First-principles data

cubic FeNi (Pm-3m) by PBE -> formation energy 0.08 eV per atom
trigonal NiCuAl (P3m1) by r²SCAN -> formation energy -0.22 eV per atom
ZnPbS2 (P4mm) by optB88-vdW -> formation energy -0.52 eV per atom
orthorhombic B₃N₂As (Imm2) by r²SCAN -> formation energy -0.31 eV per atom
Zr2TiMoSe8 (P2/m) by vdW-DF-cx (remark: doubtful: it includes the strain energy of another functional's geometry) -> formation energy -1.07 eV per atom
tetragonal La₂BAlO₆ (P4/mmm) by PBEsol -> formation energy -2.96 eV per atom
monoclinic Ag₂FeO₂F (C2/m) by PBE+U -> formation energy -1.14 eV per atom
rhombohedral As₂O₂Te (R3m) by MACE-MPA-0 (machine-learned potential) (remark: doubtful: it includes the strain energy of another functional's geometry) -> formation energy -0.32 eV per atom